First-principles data

According to r²SCAN+rVV10, lithium chlorosulfate [C2/m] has an average on-site force constant of Li of 68 N/m, an average on-site force constant of S of 1194 N/m, an average on-site force constant of Cl of 110 N/m and an average on-site force constant of O of 404 N/m.
According to r²SCAN + SOC, p-type transport in ordered Cd0.25Zn0.75O [Pmn21] (remark: The undoped crystal's own electrons and holes change the coefficient by 10 μV/K or more up to 10¹⁹ per cm³ at 900 K, and the second set's often at heavier doping and lower temperature too. Those values, of which some even have their sign reversed, hang on the gap, and on giving electrons and holes the same relaxation time. r2SCAN usually makes a gap too narrow. HSE06 gives these bands a gap of 1.98 eV) has a Seebeck coefficient at 300 K and a carrier concentration of 1e+18 cm⁻³ of 623 μV/K, a Seebeck coefficient at 300 K and a carrier concentration of 1e+19 cm⁻³ of 426 μV/K, a Seebeck coefficient at 300 K and a carrier concentration of 1e+20 cm⁻³ of 240 μV/K and a Seebeck coefficient at 300 K and a carrier concentration of 1e+21 cm⁻³ of 96 μV/K.
According to r2SCAN, NaYP2S6 [P-1] has a heat of formation of -1.09 eV per atom.
At the HSE06 + SOC level, n-type conduction in ordered Mg0.5Cd0.5Te [P-4m2] shows a Seebeck coefficient at 300 K and a carrier concentration of 1e+18 cm⁻³ of -255 μV/K, a Seebeck coefficient at 300 K and a carrier concentration of 1e+19 cm⁻³ of -95 μV/K and a Seebeck coefficient at 300 K and a carrier concentration of 1e+20 cm⁻³ of -25 μV/K.
According to r²SCAN + SOC, K2NaInP2 [Ibam] has a 900 K conductivity-to-relaxation-time ratio (undoped) of 0.00030 ×10¹⁸ per Ω m s.
According to r2SCAN, LiMgAs [F-43m] has a wavenumber of the most intense infrared band of 250 cm^-1, an IR intensity of the most intense mode of 909 km/mol, a ΣI_IR of 1017 km/mol and a highest LO frequency of the IR-active modes of 347 cm^-1.
According to r2SCAN, HgSO4 [Pmn21] has an average vibrational frequency of the mercury atoms of 74 cm^-1, an average vibrational frequency of the sulfur atoms of 657 cm^-1 and an average vibrational frequency of the oxygen atoms of 488 cm^-1.
At the r2SCAN level, NbCrSi [P-62m] shows a Nb root mean square displacement (1D RMSD) at 0 K of 0.033 Å, a Cr root mean square displacement (1D RMSD) at 0 K of 0.040 Å and a Si root mean square displacement (1D RMSD) at 0 K of 0.045 Å.
According to r2SCAN, Cs2Mo3O9(SeO3) [P63] (at 300 K) has a lattice component of thermal conductivity (κl) of 1.1 W/(m·K), a κL (isotopically pure) of 1.1 W/(m·K), a polycrystalline lattice thermal conductivity (100 nm grain size) of 0.98 W/(m·K), a phononic thermal diffusivity of 0.55 mm²/s, a constant-volume heat capacity of 1.94 MJ/(m³ K) and an anharmonic phonon line width in % of frequency (heat-capacity-weighted average) of 2.6.
According to r2SCAN, SrP8N14 [Cmcm] (at 600 K) has a lattice component of thermal conductivity (κl) of 9.0 W/(m·K), a κL (isotopically pure) of 9.0 W/(m·K), a polycrystalline lattice thermal conductivity (100 nm grain size) of 7.4 W/(m·K), a phononic thermal diffusivity of 3.1 mm²/s, a constant-volume heat capacity of 2.86 MJ/(m³ K) and an anharmonic phonon line width in % of frequency (heat-capacity-weighted average) of 1.4.
According to r²SCAN+U, NaLaFeWO6 [P21] (remark: without LO-TO splitting) has a highest optical phonon frequency at Γ of 845 cm^-1.
According to r2SCAN, gadolinium orthoniobate [P2/c] has a root mean square displacement (RMSD) of Gd along the crystallographic a axis at 298 K of 0.063 Å, a u_rms(Gd) along b at 298 K of 0.064 Å, an rms displacement of Gd along c at 298 K of 0.063 Å, a root mean square displacement (RMSD) of Nb along the crystallographic a axis at 298 K of 0.059 Å, a u_rms(Nb) along b at 298 K of 0.063 Å and an rms displacement of Nb along c at 298 K of 0.056 Å.
According to r2SCAN, ekanite (Ca2ThSi8O20) has an rms displacement of O along c at 298 K of 0.119 Å and a root-mean-square displacement of oxygen perpendicular to the c axis at 298 K of 0.113 Å.
At the r²SCAN + SOC level, p-type transport in Sr2LuNbO6 [P21/c] shows a maximum S²σ/τ at 300 K of 16 ×10¹⁰ W/(m K² s), a maximum S²σ/τ at 600 K of 20 ×10¹⁰ W/(m K² s) and a maximum S²σ/τ at 900 K of 19 ×10¹⁰ W/(m K² s).
At the r2SCAN level, Ba2YInO5 [Cmc21] shows a Ba root mean square displacement (1D RMSD) at 0 K of 0.037 Å, an Y root mean square displacement (1D RMSD) at 0 K of 0.036 Å, an In root mean square displacement (1D RMSD) at 0 K of 0.036 Å and an O root mean square displacement (1D RMSD) at 0 K of 0.060 Å.
According to r²SCAN + SOC, p-type transport in Al17O21N3 [P1] (remark: The holes are so heavy that they may hop rather than move in bands, which the calculation assumes) has a Seebeck coefficient at 600 K and a carrier concentration of 1e+18 cm⁻³ of 779 μV/K, a Seebeck coefficient at 600 K and a carrier concentration of 1e+19 cm⁻³ of 580 μV/K, a Seebeck coefficient at 600 K and a carrier concentration of 1e+20 cm⁻³ of 382 μV/K and a Seebeck coefficient at 600 K and a carrier concentration of 1e+21 cm⁻³ of 181 μV/K.